Relaxed structures from a DFT study of vanadium on Mo's site beside O on Te's site in free-standing monolayer 2H-MoTe2

They can include metastable forms and reference structures, such as a clean host or a free molecule. Learned potentials proposed many of the starting structures, and made any amorphous part.

A slab (Mo35OTe71V, net moment 1 μB), relaxed in HSE06:
108
Lattice="21.0747 0 0 -10.5374 18.2512 0 0 0 20" pbc="T T F"
Te 0 2.032 8
Te 3.497 2.049 8.335
Te 17.578 2.05 8.334
Te -1.765 5.051 8.334
Te 1.765 5.051 8.334
Te 7.014 2.029 8.405
Te 10.537 2.032 8.406
Te 14.06 2.028 8.404
Te 5.279 5.076 8.369
Te 8.783 5.068 8.408
Te 12.291 5.068 8.408
Te 15.795 5.076 8.368
Te -3.515 8.105 8.386
Te 0 8.117 8.353
Te 3.515 8.105 8.387
Te 7.028 8.111 8.405
Te 10.537 8.112 8.414
Te 14.047 8.111 8.404
Te -5.273 11.151 8.405
Te -1.758 11.154 8.393
Te 1.758 11.154 8.393
Te 5.273 11.151 8.406
Te 8.779 11.155 8.414
Te 12.296 11.155 8.414
Te -7.017 14.19 8.371
Te -3.518 14.2 8.41
Te 0 14.197 8.396
Te 3.518 14.2 8.41
Te 7.017 14.19 8.371
Te 10.538 14.198 8.398
Te -5.265 17.236 8.366
Te -1.754 17.241 8.397
Te 1.753 17.24 8.397
Te 5.265 17.237 8.365
Te -8.82 17.268 8.426
Te 8.82 17.268 8.425
Mo -1.59 2.951 10.028
Mo 1.591 2.95 10.028
Mo 3.539 0.043 10.136
Mo 17.536 0.043 10.135
V 0 0.338 10.096
Mo 0 6.064 10.11
Mo 17.563 6.051 10.15
Mo 10.537 0.005 10.19
Mo 8.775 3.042 10.192
Mo 12.3 3.041 10.191
Mo 5.224 3.066 10.158
Mo 15.85 3.066 10.157
Mo 3.512 6.051 10.15
Mo 7.016 6.078 10.186
Mo 10.537 6.084 10.198
Mo 14.059 6.078 10.186
Mo -1.746 9.109 10.165
Mo 1.747 9.109 10.165
Mo 5.265 9.115 10.187
Mo 8.777 9.126 10.199
Mo 12.298 9.126 10.199
Mo 15.809 9.115 10.186
Mo -7.024 12.185 10.194
Mo -3.514 12.16 10.186
Mo 0 12.166 10.18
Mo 3.515 12.161 10.186
Mo 7.024 12.185 10.194
Mo 10.537 12.174 10.196
Mo -8.75 15.171 10.178
Mo -5.3 15.224 10.18
Mo -1.751 15.216 10.186
Mo 1.751 15.216 10.186
Mo 5.3 15.224 10.18
Mo 8.75 15.172 10.178
Mo -3.526 18.237 10.179
Mo 3.526 18.237 10.178
O 0 2.022 10.95
Te 3.379 2.06 11.902
Te 17.695 2.06 11.901
Te -1.702 4.957 11.879
Te 1.702 4.957 11.879
Te -3.491 8.072 11.95
Te 0 8.061 11.939
Te -8.857 17.343 11.854
Te 8.857 17.344 11.854
Te 6.977 2.031 11.951
Te 10.537 2.03 11.978
Te 14.097 2.031 11.95
Te 5.243 5.062 11.966
Te 8.772 5.066 11.98
Te 12.303 5.065 11.979
Te 15.831 5.062 11.964
Te 3.491 8.072 11.951
Te 7.015 8.103 11.979
Te 10.538 8.111 11.986
Te 14.06 8.103 11.979
Te -5.265 11.146 11.973
Te -1.753 11.135 11.961
Te 1.753 11.135 11.961
Te 5.265 11.147 11.974
Te 8.776 11.16 11.982
Te 12.299 11.159 11.982
Te -7.02 14.211 12
Te -3.523 14.204 11.959
Te 0 14.192 11.972
Te 3.524 14.205 11.959
Te 7.02 14.211 12
Te 10.537 14.217 11.971
Te -1.765 17.243 11.973
Te 1.764 17.243 11.972
Te -5.303 17.262 11.964
Te 5.302 17.262 11.963

A slab (Mo35OTe71V, net moment 3 μB), relaxed in HSE06:
108
Lattice="21.0747 0 0 -10.5374 18.2512 0 0 0 20" pbc="T T F"
Te 0.015 2.11 7.978
Te 3.485 2.059 8.329
Te -1.767 5.114 8.309
Te 1.773 5.094 8.337
Te 7.01 2.034 8.409
Te 10.535 2.034 8.412
Te 14.066 2.028 8.41
Te 17.61 2.046 8.372
Te 5.277 5.082 8.381
Te 8.783 5.069 8.417
Te 12.294 5.066 8.422
Te 15.803 5.076 8.372
Te -3.514 8.121 8.398
Te 0.005 8.144 8.361
Te 3.518 8.123 8.392
Te 7.027 8.109 8.421
Te 10.537 8.107 8.426
Te 14.049 8.107 8.415
Te -5.266 11.148 8.412
Te 5.268 11.146 8.416
Te 8.775 11.145 8.431
Te 12.299 11.141 8.427
Te -1.756 11.167 8.4
Te 1.759 11.166 8.406
Te -7.007 14.167 8.365
Te -3.517 14.203 8.417
Te -0.001 14.204 8.404
Te 3.517 14.2 8.424
Te 7.004 14.166 8.371
Te 10.54 14.173 8.405
Te -8.82 17.22 8.398
Te -5.279 17.24 8.373
Te -1.757 17.245 8.401
Te 1.753 17.245 8.41
Te 5.257 17.224 8.357
Te 8.809 17.215 8.431
V 0.04 0.381 10.044
Mo 1.594 2.998 10.028
Mo -1.549 3.061 10.033
Mo 3.505 0.052 10.124
Mo -0.008 6.091 10.114
Mo 6.977 18.245 10.145
Mo 10.532 0.01 10.197
Mo 8.772 3.043 10.199
Mo 12.302 3.033 10.2
Mo 5.213 3.063 10.161
Mo 15.852 3.07 10.163
Mo 3.515 6.08 10.16
Mo 7.017 6.075 10.198
Mo 10.537 6.08 10.21
Mo 14.071 6.074 10.195
Mo 17.567 6.06 10.156
Mo -5.266 9.118 10.197
Mo -1.742 9.127 10.175
Mo 1.753 9.122 10.177
Mo 5.262 9.118 10.202
Mo 8.778 9.117 10.214
Mo 12.299 9.113 10.212
Mo -7.013 12.173 10.202
Mo -3.512 12.164 10.195
Mo -0.002 12.176 10.192
Mo 3.516 12.162 10.2
Mo 7.01 12.174 10.209
Mo 10.54 12.157 10.209
Mo -8.734 15.131 10.181
Mo 8.734 15.113 10.187
Mo -5.307 15.216 10.181
Mo -1.752 15.223 10.193
Mo 1.749 15.219 10.196
Mo 5.302 15.228 10.189
Mo -3.529 18.242 10.18
Mo 3.54 18.238 10.185
O -0.013 2.125 10.949
Te -8.87 17.313 11.84
Te 8.861 17.311 11.837
Te 3.359 2.06 11.899
Te 17.723 2.054 11.873
Te -1.7 5.011 11.909
Te 1.704 4.988 11.885
Te 0.003 8.08 11.949
Te -5.326 17.27 11.948
Te 6.968 2.032 11.955
Te 10.534 2.031 11.987
Te 14.104 2.03 11.959
Te 5.238 5.061 11.97
Te 8.771 5.062 11.992
Te 12.308 5.06 11.985
Te 15.842 5.061 11.975
Te -3.489 8.083 11.957
Te 3.491 8.086 11.971
Te 7.013 8.098 11.992
Te 10.539 8.104 12.001
Te 14.064 8.097 11.991
Te -5.258 11.145 11.987
Te -1.752 11.147 11.976
Te 1.751 11.146 11.975
Te 5.259 11.142 11.994
Te 12.305 11.148 11.992
Te 8.774 11.152 11.994
Te -7.009 14.195 12.013
Te -3.526 14.212 11.964
Te -0.004 14.202 11.984
Te 3.522 14.208 11.968
Te 7.008 14.194 12.022
Te 10.545 14.202 11.979
Te -1.773 17.249 11.98
Te 1.764 17.25 11.977
Te 5.294 17.251 11.988

A slab (Mo35OTe71V, charge +2, net moment 1 μB), relaxed in HSE06:
108
Lattice="21.0747 0 0 -10.5374 18.2512 0 0 0 20" pbc="T T F"
Te 0.015 2.059 7.992
Te 3.5 2.048 8.301
Te 17.583 2.039 8.338
Te -1.767 5.084 8.29
Te 1.771 5.071 8.314
Te 15.801 5.072 8.343
Te 0.005 8.128 8.333
Te -7.025 14.188 8.347
Te 5.26 17.227 8.34
Te 7.012 2.035 8.387
Te 10.536 2.034 8.39
Te 14.056 2.028 8.397
Te 5.28 5.077 8.358
Te 8.784 5.071 8.394
Te 12.296 5.07 8.39
Te -3.513 8.112 8.376
Te 3.517 8.116 8.368
Te 7.028 8.112 8.386
Te 10.538 8.109 8.403
Te 14.047 8.106 8.389
Te 5.275 11.149 8.395
Te 8.775 11.149 8.405
Te 12.297 11.149 8.399
Te -5.276 11.152 8.391
Te -1.76 11.161 8.376
Te 1.759 11.161 8.381
Te -3.522 14.206 8.401
Te 0 14.201 8.381
Te 3.521 14.204 8.411
Te 7.019 14.187 8.355
Te 10.537 14.179 8.389
Te -5.276 17.24 8.355
Te -1.756 17.246 8.383
Te 1.755 17.246 8.383
Te -8.83 17.262 8.41
Te 8.826 17.257 8.443
Mo -1.575 3.014 10.011
Mo 1.61 2.963 10.005
Mo 17.509 0.01 10.14
Mo 3.526 0.062 10.123
V 0.032 0.34 10.119
Mo 5.208 3.053 10.143
Mo 15.852 3.069 10.146
Mo 17.566 6.042 10.133
Mo -0.01 6.069 10.091
Mo 3.515 6.067 10.137
Mo 10.538 0.007 10.18
Mo 8.773 3.042 10.18
Mo 12.292 3.049 10.181
Mo 7.016 6.085 10.175
Mo 10.544 6.077 10.188
Mo 14.073 6.069 10.174
Mo -1.735 9.116 10.152
Mo 1.747 9.113 10.154
Mo 5.267 9.11 10.178
Mo 8.772 9.118 10.191
Mo 12.3 9.123 10.188
Mo 15.804 9.114 10.173
Mo -7.025 12.191 10.182
Mo -3.517 12.161 10.175
Mo -0.004 12.169 10.171
Mo 3.518 12.155 10.179
Mo 7.019 12.19 10.188
Mo 10.539 12.157 10.19
Mo 8.748 15.146 10.178
Mo -8.751 15.155 10.17
Mo -5.319 15.223 10.167
Mo -1.747 15.224 10.176
Mo 1.741 15.23 10.178
Mo 5.315 15.237 10.176
Mo -3.531 18.248 10.165
Mo 3.539 18.23 10.171
O -0.014 2.028 10.915
Te 6.972 2.038 11.943
Te 14.093 2.034 11.939
Te 3.372 2.062 11.903
Te 17.697 2.057 11.875
Te -1.701 4.984 11.881
Te 1.703 4.968 11.861
Te -3.488 8.075 11.932
Te 0.003 8.065 11.931
Te 3.49 8.079 11.948
Te -3.528 14.21 11.946
Te 3.523 14.207 11.946
Te -8.847 17.326 11.851
Te -5.311 17.267 11.948
Te 8.853 17.324 11.854
Te 10.535 2.033 11.973
Te 5.24 5.061 11.95
Te 8.772 5.068 11.972
Te 12.31 5.069 11.975
Te 15.84 5.062 11.962
Te 7.014 8.102 11.979
Te 10.539 8.107 11.978
Te 14.062 8.097 11.971
Te -5.267 11.146 11.965
Te -1.756 11.137 11.956
Te 1.751 11.137 11.956
Te 5.266 11.141 11.971
Te 8.772 11.152 11.977
Te 12.304 11.152 11.977
Te -7.022 14.205 12.001
Te -0.002 14.195 11.969
Te 7.018 14.203 12.008
Te 10.543 14.195 11.97
Te -1.77 17.25 11.965
Te 1.763 17.25 11.971
Te 5.288 17.25 11.984

A slab (Mo35OTe71V, charge -1), relaxed in r2SCAN+rVV10:
108
Lattice="21.2375 0 0 -10.6187 18.3922 0 0 0 20" pbc="T T F"
Te 0 2.034 7.993
Te 3.514 2.066 8.347
Te 17.724 2.065 8.348
Te -1.773 5.082 8.344
Te 1.773 5.082 8.344
Te 7.065 2.046 8.405
Te 10.619 2.048 8.412
Te 14.173 2.046 8.406
Te 5.312 5.115 8.378
Te 8.848 5.111 8.417
Te 12.39 5.111 8.418
Te 15.926 5.114 8.379
Te -3.538 8.166 8.401
Te 0 8.175 8.366
Te 3.538 8.166 8.4
Te 7.078 8.178 8.416
Te 10.619 8.179 8.419
Te 14.159 8.178 8.417
Te -5.311 11.24 8.411
Te -1.771 11.239 8.405
Te 1.771 11.24 8.406
Te 5.311 11.241 8.411
Te 8.847 11.246 8.422
Te 12.391 11.246 8.422
Te -7.09 14.315 8.397
Te -3.547 14.308 8.412
Te 0 14.307 8.403
Te 3.547 14.309 8.413
Te 7.089 14.315 8.398
Te 10.618 14.301 8.381
Te -8.909 17.401 8.395
Te -5.316 17.371 8.363
Te -1.772 17.374 8.407
Te 1.773 17.374 8.408
Te 5.316 17.371 8.365
Te 8.908 17.401 8.395
Mo -1.581 2.964 10.041
Mo 1.582 2.964 10.04
Mo 3.54 0.027 10.133
Mo 17.698 0.026 10.134
V 0 0.285 10.06
Mo 0 6.108 10.129
Mo 10.619 0.006 10.201
Mo 5.268 3.087 10.169
Mo 8.84 3.063 10.203
Mo 12.398 3.063 10.203
Mo 15.969 3.087 10.17
Mo 3.531 6.096 10.168
Mo 7.063 6.127 10.201
Mo 10.618 6.135 10.211
Mo 14.174 6.127 10.202
Mo 17.706 6.095 10.169
Mo -5.3 9.192 10.203
Mo -1.757 9.179 10.184
Mo 1.757 9.179 10.184
Mo 5.3 9.193 10.203
Mo 8.848 9.197 10.212
Mo 12.39 9.197 10.213
Mo -7.071 12.276 10.206
Mo -3.542 12.257 10.201
Mo 0 12.262 10.197
Mo 3.542 12.258 10.201
Mo 7.071 12.276 10.206
Mo 10.618 12.279 10.206
Mo -1.768 15.329 10.198
Mo 1.768 15.329 10.199
Mo 8.876 15.318 10.177
Mo 12.362 15.318 10.177
Mo -5.328 15.351 10.188
Mo 5.327 15.351 10.189
Mo -3.565 18.385 10.187
Mo 3.565 18.386 10.188
O 0.001 2.003 10.951
Te 3.394 2.062 11.906
Te 17.844 2.062 11.907
Te -1.709 4.981 11.905
Te 1.709 4.981 11.904
Te -8.96 17.504 11.871
Te 8.96 17.504 11.871
Te 7.027 2.045 11.971
Te 10.618 2.045 11.996
Te 14.209 2.045 11.972
Te 5.278 5.096 11.986
Te 8.837 5.105 11.996
Te 12.4 5.105 11.996
Te 15.96 5.096 11.986
Te -3.516 8.134 11.974
Te 0 8.118 11.965
Te 3.516 8.134 11.974
Te 7.067 8.171 11.997
Te 10.618 8.178 12.007
Te 14.17 8.171 11.998
Te -5.306 11.24 11.998
Te -1.767 11.223 11.984
Te 1.767 11.223 11.984
Te 5.306 11.24 11.998
Te 8.846 11.255 11.997
Te 12.392 11.255 11.997
Te -7.102 14.345 11.987
Te -3.556 14.318 11.981
Te 0 14.306 11.993
Te 3.555 14.318 11.982
Te 7.102 14.345 11.987
Te 10.619 14.335 11.999
Te -5.364 17.401 11.975
Te -1.787 17.378 11.985
Te 1.786 17.378 11.985
Te 5.363 17.4 11.976

A slab (Mo35OTe71V, charge -1, net moment 2 μB), relaxed in r2SCAN+rVV10:
108
Lattice="21.2375 0 0 -10.6187 18.3922 0 0 0 20" pbc="T T F"
Te 0 2.089 7.966
Te 3.502 2.078 8.344
Te 17.734 2.078 8.344
Te -1.78 5.119 8.341
Te 1.78 5.119 8.341
Te 7.062 2.049 8.415
Te 14.175 2.049 8.415
Te 10.619 2.051 8.423
Te 5.314 5.121 8.388
Te 8.849 5.111 8.428
Te 12.388 5.111 8.428
Te 15.923 5.12 8.388
Te -3.539 8.181 8.402
Te 0 8.198 8.369
Te 3.539 8.182 8.402
Te 7.079 8.178 8.428
Te 10.619 8.178 8.437
Te 14.158 8.178 8.428
Te -5.307 11.237 8.424
Te 5.306 11.238 8.424
Te 8.846 11.243 8.437
Te 12.392 11.243 8.436
Te -1.77 11.251 8.41
Te 1.77 11.251 8.41
Te -7.057 14.285 8.374
Te -3.542 14.313 8.423
Te 0 14.314 8.412
Te 3.541 14.313 8.423
Te 7.056 14.285 8.375
Te 10.618 14.307 8.416
Te -8.89 17.363 8.414
Te -5.314 17.372 8.375
Te -1.769 17.379 8.409
Te 1.768 17.379 8.409
Te 5.313 17.372 8.375
Te 8.889 17.363 8.414
V -0.001 0.384 10.041
Mo -1.583 3.013 10.04
Mo 1.582 3.013 10.039
Mo 3.547 0.043 10.134
Mo 17.69 0.043 10.135
Mo 0 6.132 10.127
Mo 10.618 0.005 10.21
Mo 5.258 3.09 10.174
Mo 8.837 3.065 10.213
Mo 12.4 3.065 10.213
Mo 15.979 3.089 10.175
Mo 3.535 6.119 10.172
Mo 7.067 6.128 10.212
Mo 10.619 6.131 10.225
Mo 14.17 6.128 10.212
Mo 17.702 6.119 10.173
Mo -5.298 9.191 10.214
Mo -1.76 9.193 10.191
Mo 1.76 9.193 10.191
Mo 5.298 9.191 10.214
Mo 8.844 9.197 10.227
Mo 12.393 9.197 10.227
Mo -7.067 12.276 10.218
Mo -3.536 12.262 10.211
Mo 0 12.269 10.205
Mo 3.536 12.262 10.211
Mo 7.066 12.276 10.218
Mo 10.619 12.267 10.223
Mo -8.791 15.259 10.195
Mo -5.338 15.337 10.196
Mo -1.765 15.341 10.207
Mo 1.764 15.34 10.207
Mo 5.337 15.337 10.196
Mo 8.791 15.259 10.195
Mo -3.555 18.383 10.194
Mo 3.555 18.384 10.194
O 0 2.108 10.966
Te -8.949 17.467 11.84
Te 8.948 17.467 11.841
Te 3.375 2.076 11.908
Te 17.862 2.076 11.908
Te -1.712 5.013 11.907
Te 1.712 5.013 11.906
Te 7.02 2.047 11.976
Te 10.618 2.047 12.003
Te 14.216 2.047 11.976
Te 5.274 5.1 11.989
Te 8.836 5.103 12.009
Te 12.401 5.103 12.009
Te 15.963 5.1 11.99
Te -3.513 8.145 11.986
Te 0 8.134 11.969
Te 3.513 8.145 11.986
Te 7.065 8.168 12.011
Te 10.619 8.175 12.019
Te 14.172 8.168 12.011
Te -5.298 11.236 12.007
Te -1.764 11.231 11.995
Te 1.764 11.231 11.995
Te 5.298 11.236 12.008
Te 8.841 11.251 12.013
Te 12.396 11.251 12.013
Te -7.061 14.314 12.034
Te -3.55 14.324 11.987
Te 0 14.313 12.001
Te 3.549 14.324 11.987
Te 7.061 14.314 12.034
Te 10.618 14.341 11.993
Te -5.364 17.405 11.973
Te -1.784 17.384 11.998
Te 1.784 17.384 11.998
Te 5.363 17.405 11.973

A slab (Mo35OTe71V, charge -1, net moment 2 μB), relaxed in HSE06:
108
Lattice="21.0747 0 0 -10.5374 18.2512 0 0 0 20" pbc="T T F"
Te 0 2.083 7.976
Te 3.475 2.059 8.347
Te 17.599 2.059 8.347
Te -1.766 5.082 8.344
Te 1.766 5.081 8.344
Te 7.007 2.029 8.415
Te 10.537 2.031 8.419
Te 14.067 2.029 8.415
Te 5.275 5.08 8.383
Te 8.782 5.068 8.424
Te 12.293 5.068 8.424
Te 15.8 5.08 8.384
Te -3.512 8.116 8.402
Te 0 8.135 8.369
Te 3.512 8.116 8.402
Te 7.025 8.111 8.425
Te 10.537 8.111 8.433
Te 14.049 8.111 8.425
Te -5.264 11.146 8.421
Te 5.264 11.146 8.421
Te -1.756 11.161 8.409
Te 1.756 11.161 8.41
Te 8.776 11.151 8.435
Te 12.299 11.15 8.435
Te -6.999 14.167 8.37
Te -3.514 14.199 8.423
Te 0 14.2 8.409
Te 3.514 14.199 8.423
Te 6.999 14.168 8.371
Te 10.537 14.191 8.42
Te -8.814 17.222 8.419
Te -5.27 17.232 8.373
Te -1.754 17.241 8.407
Te 1.754 17.241 8.407
Te 5.27 17.233 8.374
Te 8.814 17.222 8.419
V 0.001 0.392 10.04
Mo -1.576 2.994 10.037
Mo 1.575 2.994 10.037
Mo 3.532 0.041 10.13
Mo 17.543 0.042 10.13
Mo 0 6.09 10.124
Mo 10.537 0.002 10.2
Mo 8.772 3.039 10.202
Mo 12.303 3.038 10.202
Mo 5.218 3.069 10.165
Mo 15.856 3.069 10.165
Mo 3.514 6.07 10.165
Mo 7.014 6.076 10.201
Mo 10.537 6.081 10.214
Mo 14.06 6.076 10.201
Mo 17.56 6.07 10.165
Mo -5.26 9.117 10.205
Mo -1.745 9.121 10.183
Mo 1.746 9.121 10.183
Mo 5.259 9.117 10.205
Mo 8.776 9.121 10.217
Mo 12.299 9.121 10.217
Mo -7.008 12.175 10.21
Mo -3.51 12.162 10.202
Mo 0 12.172 10.197
Mo 3.51 12.162 10.202
Mo 7.008 12.175 10.21
Mo 10.537 12.163 10.214
Mo -8.714 15.129 10.189
Mo 8.715 15.13 10.189
Mo -5.298 15.213 10.188
Mo -1.749 15.218 10.198
Mo 1.749 15.218 10.198
Mo 5.298 15.214 10.189
Mo -3.526 18.235 10.185
Mo 3.526 18.235 10.185
O 0 2.108 10.969
Te -8.868 17.321 11.831
Te 8.868 17.322 11.831
Te 3.357 2.059 11.894
Te 17.717 2.059 11.895
Te -1.703 4.981 11.895
Te 1.702 4.98 11.895
Te 6.967 2.028 11.956
Te 10.537 2.028 11.986
Te 14.107 2.028 11.957
Te 5.238 5.059 11.976
Te 8.769 5.06 11.992
Te 12.305 5.06 11.991
Te 15.837 5.06 11.975
Te -3.488 8.08 11.97
Te 0 8.074 11.957
Te 3.488 8.08 11.97
Te 7.012 8.1 11.994
Te 10.537 8.107 12.002
Te 14.063 8.1 11.994
Te -5.256 11.144 11.993
Te -1.75 11.143 11.98
Te 1.75 11.143 11.98
Te 5.256 11.144 11.993
Te 8.772 11.157 11.996
Te 12.303 11.157 11.996
Te -7.002 14.196 12.024
Te -3.521 14.209 11.97
Te 0 14.199 11.986
Te 3.521 14.209 11.97
Te 7.002 14.196 12.024
Te 10.537 14.221 11.974
Te -1.768 17.246 11.982
Te 1.768 17.246 11.982
Te -5.317 17.264 11.961
Te 5.317 17.264 11.961

A slab (Mo35OTe71V, charge -1), relaxed in HSE06:
108
Lattice="21.0747 0 0 -10.5374 18.2512 0 0 0 20" pbc="T T F"
Te 0 2.043 7.996
Te 7.013 2.033 8.415
Te 10.537 2.034 8.422
Te 14.062 2.034 8.415
Te 3.483 2.05 8.362
Te 17.592 2.051 8.361
Te -1.761 5.058 8.352
Te 1.761 5.057 8.352
Te 5.275 5.079 8.387
Te 8.782 5.073 8.428
Te 12.293 5.073 8.428
Te 15.8 5.079 8.387
Te -3.512 8.109 8.409
Te 0 8.122 8.375
Te 3.512 8.109 8.409
Te 7.025 8.117 8.427
Te 10.537 8.116 8.43
Te 14.05 8.117 8.428
Te -5.268 11.153 8.42
Te -1.757 11.156 8.416
Te 1.757 11.156 8.416
Te 5.268 11.153 8.42
Te 8.779 11.158 8.43
Te 12.296 11.158 8.431
Te -7.023 14.196 8.404
Te -3.513 14.197 8.421
Te 0 14.198 8.415
Te 3.513 14.197 8.42
Te 7.023 14.196 8.403
Te 10.537 14.195 8.388
Te -5.262 17.236 8.373
Te -1.755 17.241 8.416
Te 1.755 17.241 8.416
Te 5.262 17.237 8.373
Te -8.808 17.253 8.387
Te 8.809 17.253 8.387
V 0 0.262 10.047
Mo -1.568 2.963 10.046
Mo 1.568 2.963 10.046
Mo 3.524 0.017 10.137
Mo 17.551 0.018 10.136
Mo 0 6.074 10.131
Mo 10.537 0.007 10.204
Mo 8.773 3.042 10.206
Mo 12.302 3.042 10.206
Mo 5.231 3.068 10.171
Mo 15.844 3.069 10.17
Mo 3.512 6.057 10.17
Mo 7.012 6.081 10.204
Mo 10.537 6.089 10.216
Mo 14.063 6.081 10.204
Mo 17.563 6.057 10.17
Mo -5.259 9.124 10.207
Mo -1.744 9.113 10.188
Mo 1.744 9.113 10.188
Mo 5.26 9.124 10.206
Mo 8.781 9.128 10.216
Mo 12.293 9.128 10.216
Mo -7.016 12.176 10.207
Mo -3.514 12.165 10.205
Mo 0 12.17 10.202
Mo 3.514 12.165 10.204
Mo 7.016 12.176 10.207
Mo 10.537 12.186 10.206
Mo -5.279 15.229 10.19
Mo -1.753 15.213 10.202
Mo 1.753 15.213 10.202
Mo 5.279 15.229 10.189
Mo 8.793 15.199 10.173
Mo 12.282 15.198 10.174
Mo -3.529 18.246 10.189
Mo 3.529 18.246 10.189
O 0 2.03 10.942
Te 3.369 2.047 11.896
Te 17.705 2.047 11.895
Te -1.701 4.961 11.9
Te 1.701 4.961 11.9
Te -8.866 17.349 11.871
Te 8.866 17.349 11.87
Te 6.974 2.032 11.966
Te 10.537 2.031 11.991
Te 14.101 2.032 11.966
Te 5.24 5.06 11.981
Te 8.77 5.068 11.993
Te 12.305 5.068 11.993
Te 15.835 5.06 11.981
Te -3.49 8.076 11.97
Te 0 8.064 11.963
Te 3.49 8.076 11.97
Te 7.014 8.109 11.993
Te 10.537 8.116 12.004
Te 14.061 8.109 11.994
Te -1.753 11.14 11.981
Te 1.753 11.14 11.981
Te -5.264 11.154 11.995
Te 5.265 11.154 11.994
Te 8.78 11.17 11.992
Te 12.295 11.17 11.992
Te -7.039 14.228 11.981
Te -3.524 14.207 11.979
Te 0 14.197 11.99
Te 3.524 14.207 11.978
Te 7.039 14.228 11.98
Te 10.537 14.232 11.984
Te -1.769 17.246 11.982
Te 1.769 17.246 11.982
Te -5.309 17.264 11.97
Te 5.31 17.264 11.97

A slab (Mo35OTe71V, charge -2, net moment 3 μB), relaxed in r2SCAN+rVV10:
108
Lattice="21.2375 0 0 -10.6187 18.3922 0 0 0 20" pbc="T T F"
Te 0.001 2.097 7.939
Te 3.504 2.076 8.327
Te 17.735 2.076 8.327
Te -1.78 5.123 8.316
Te 1.781 5.123 8.316
Te -7.006 14.268 8.314
Te 7.006 14.268 8.314
Te 7.062 2.049 8.398
Te 14.176 2.049 8.397
Te 10.619 2.055 8.41
Te 5.315 5.124 8.373
Te 8.85 5.118 8.412
Te 12.388 5.118 8.412
Te 15.923 5.124 8.373
Te -3.536 8.18 8.381
Te 0 8.197 8.351
Te 3.537 8.18 8.382
Te 7.08 8.187 8.41
Te 10.619 8.197 8.429
Te 14.158 8.187 8.409
Te -5.298 11.234 8.414
Te -1.765 11.245 8.39
Te 1.765 11.245 8.391
Te 5.298 11.234 8.414
Te 8.845 11.267 8.419
Te 12.393 11.267 8.419
Te -3.52 14.306 8.402
Te 0 14.307 8.393
Te 3.52 14.306 8.402
Te -8.888 17.362 8.399
Te -5.308 17.362 8.366
Te -1.766 17.378 8.394
Te 1.766 17.378 8.394
Te 5.308 17.362 8.366
Te 8.888 17.361 8.399
Te 10.619 14.377 8.472
V 0 0.393 10.018
Mo -1.58 3.026 10.016
Mo 1.582 3.026 10.016
Mo 3.551 0.043 10.116
Mo 17.686 0.043 10.115
Mo 0 6.132 10.105
Mo 10.619 0.006 10.193
Mo 5.261 3.092 10.155
Mo 8.835 3.071 10.196
Mo 12.402 3.071 10.195
Mo 15.976 3.092 10.155
Mo -3.53 6.123 10.153
Mo 3.531 6.123 10.154
Mo 7.069 6.137 10.194
Mo 10.619 6.139 10.208
Mo 14.169 6.137 10.194
Mo -5.291 9.182 10.196
Mo -1.759 9.191 10.172
Mo 1.76 9.191 10.172
Mo 5.292 9.182 10.196
Mo 8.834 9.217 10.21
Mo 12.404 9.217 10.21
Mo -7.054 12.289 10.201
Mo -3.52 12.259 10.194
Mo 0 12.261 10.189
Mo 3.52 12.259 10.194
Mo 7.054 12.289 10.201
Mo 10.619 12.263 10.206
Mo -8.639 15.259 10.178
Mo -5.312 15.311 10.179
Mo -1.754 15.335 10.19
Mo 1.754 15.335 10.19
Mo 5.312 15.312 10.179
Mo 8.64 15.259 10.178
Mo -3.549 18.384 10.177
Mo 3.549 18.384 10.176
O 0 2.123 10.94
Te -8.95 17.467 11.817
Te 8.95 17.466 11.816
Te 3.374 2.074 11.883
Te 17.863 2.075 11.882
Te -1.711 5.015 11.888
Te 1.711 5.015 11.888
Te 0 8.129 11.948
Te 10.619 14.408 11.902
Te -5.36 17.394 11.947
Te 5.36 17.394 11.946
Te 7.019 2.048 11.957
Te 14.218 2.048 11.957
Te 10.619 2.051 11.983
Te 5.274 5.103 11.967
Te 8.836 5.111 11.991
Te 12.402 5.111 11.99
Te 15.964 5.102 11.966
Te -3.509 8.142 11.97
Te 3.51 8.142 11.97
Te 7.066 8.176 11.994
Te 10.619 8.194 11.993
Te 14.173 8.176 11.994
Te -5.29 11.232 11.983
Te -1.759 11.224 11.98
Te 1.76 11.224 11.98
Te 5.29 11.232 11.983
Te 8.84 11.275 11.996
Te 12.398 11.275 11.996
Te -3.529 14.316 11.974
Te 0 14.305 11.986
Te 3.529 14.317 11.974
Te -1.782 17.383 11.98
Te 1.782 17.383 11.98
Te -7.01 14.297 12.061
Te 7.01 14.297 12.061
